Simulation summary

oxidative addition reaction PtCl2(CO)2 + GeH4 → PtH(GeH3)Cl2(CO)2 in the gas phase by PW6B95-D3(BJ)//ωB97X-D3(BJ) (remark: the same calculation in ωB97M-V missed its lab check on activation energies) → enthalpy of the singlet transition state relative to the separated reactants at 298 K 87.6 kJ mol⁻¹
reaction of GaH$_{2}$F with H$_{2}$ to form GaH$_{3}$ and HF in the gas phase by r2SCAN-D4//ωB97X-D3(BJ) (remark: the same calculation in ωB97M-V missed its lab check on activation energies; the saddle lies below the separated products) → enthalpy of the singlet transition state relative to the separated reactants at 298 K 87.7 kJ mol⁻¹
gas-phase reaction Hf(CH3)2Cp2 + HOSiH2OSiH2OH → Hf(OSiH2OSiH2OH)(CH3)Cp2 + CH4, path: direct proton transfer from the second OH; second reactant: a molecular model of a pair of neighbouring silanols; surface modeled: silica by PW6B95-D3(BJ)//ωB97X-D3(BJ) (remark: not checked against measurements) → enthalpy of the singlet transition state relative to the separated reactants at 298 K -0.7 kJ mol⁻¹
gas-phase formation of MoO(CH$_{3}$)$_{2}$Cl$_{2}$ and Al(CH$_{3}$)$_{2}$Cl from MoO(CH$_{3}$)Cl$_{3}$ and Al(CH$_{3}$)$_{3}$ via ligand exchange by ωB97M-V//ωB97X-D3(BJ) (remark: not checked against measurements) → enthalpy of the singlet transition state relative to the separated reactants at 298 K -29.7 kJ mol⁻¹
the gas-phase protolysis SiF3I + HI → SiF2I2 + HF by ωB97M-V//ωB97X-D3(BJ) (remark: this method missed its lab check on activation energies) → enthalpy of the singlet transition state relative to the separated reactants at 298 K 175.0 kJ mol⁻¹
abstraction Pt(CH$_{3}$)$_{2}$(CO)$_{2}$(g) + CH$_{3}$(g) → Pt(CH$_{2}$)(CH$_{3}$)(CO)$_{2}$(g) + CH$_{4}$(g) by PW6B95-D3(BJ)//ωB97X-D3(BJ) (remark: the same calculation in ωB97M-V missed its lab check on activation energies) → H(TS) − H(separated reactants) at 298 K on the doublet (S = 1/2) surface 35.1 kJ mol⁻¹
the gas-phase insertion SiH3N(CH3)2 + SiHCl → CH3N(CH3)SiH2SiH2Cl by r2SCAN-D4//ωB97X-D3(BJ) (remark: the same calculation in ωB97M-V missed its lab check on activation energies) → enthalpy of the singlet transition state relative to the separated reactants at 298 K -58.2 kJ mol⁻¹
gas-phase formation of SiH$_{2}$FN(CH$_{3}$)$_{2}$ and SiHF$_{3}$ from SiH$_{3}$N(CH$_{3}$)$_{2}$ and SiF$_{4}$ via ligand exchange by PBE0-D3(BJ)//ωB97X-D3(BJ) (remark: not checked against measurements) → enthalpy of the singlet transition state relative to the separated reactants at 298 K 123.9 kJ mol⁻¹
reaction of Al(CH$_{3}$)(OH)Cl with H$_{2}$O to form Al(OH)$_{2}$Cl and CH$_{4}$ in the gas phase by r2SCAN-D4//ωB97X-D3(BJ) (remark: the same calculation in ωB97M-V missed its lab check on activation energies) → enthalpy of the singlet transition state relative to the separated reactants at 298 K -25.6 kJ mol⁻¹
reaction of AlH(CH$_{3}$)Cl with HCl to form AlHCl$_{2}$ and CH$_{4}$ in the gas phase by PBE0-D3(BJ)//ωB97X-D3(BJ) (remark: the same calculation in ωB97M-V missed its lab check on activation energies) → enthalpy of the singlet transition state relative to the separated reactants at 298 K -6.6 kJ mol⁻¹
reaction of AlHCl$_{2}$ with H$_{2}$ to form AlH$_{2}$Cl and HCl in the gas phase by ωB97M-V//ωB97X-D3(BJ) (remark: this method missed its lab check on activation energies; the saddle lies below the separated products) → enthalpy of the singlet transition state relative to the separated reactants at 298 K 139.2 kJ mol⁻¹
gas-phase ligand substitution of the iridium acetylacetonate complex Ir(acac)(CO)$_{2}$ with GeH$_{4}$ yielding IrH(CO)$_{2}$ and GeH$_{3}$OC(CH$_{3}$)(CHC(CH$_{3}$)(O)), acac: acetylacetonate by PBE0-D3(BJ)//ωB97X-D3(BJ) (remark: not checked against measurements; the saddle lies below the separated products) → enthalpy of the singlet transition state relative to the separated reactants at 298 K 129.7 kJ mol⁻¹